DFT results

monoclinic zirconium oxide, O-site Se, Wyckoff position 4e, coordinated by 3 Zr and 1 O at an average distance of 2.21 Å; HSE06 (remark: a further charge may be stable); highest stable charge 6 e; lowest stable charge 0.00 e
zinc-blende GaP (F-43m), vanadium (V, which isn't a vacancy) on Ga's site; r²SCAN with HSE06 band edges (remark: this method missed its lab check); highest stable charge 0.00 e; lowest stable charge -1 e
InAl7N8 (Cm), interstitial Zn, an ordered alloy; DD-RSH-CAM (remark: a further charge may be stable; a lower state may be missing; this method missed its lab check); highest stable charge 2 e; lowest stable charge 0.00 e
wurtzite GaN (P63mc), Si on Ga's site; DD-RSH-CAM (remark: a further charge may be stable; this method missed its lab check); highest stable charge 1 e; lowest stable charge 0.00 e